## intermetallic Ba₂Sr₃LaCa₆ (I4mm, #107)
GGA-PBEsol results
remark: doubtful: the cell and its end members may not have kept one structure
E_mix (ref. BaSr₂Ca₃ and BaLa₂Ca₃, both P4/mmm): 10.32 meV per atom

## BaSrLaCa3 (I4/mmm)
AM05 results
remark: doubtful: it includes the strain energy of another functional's geometry
E_mix (ref. BaSr₂Ca₃ and BaLa₂Ca₃, both P4/mmm): 26.64 meV per atom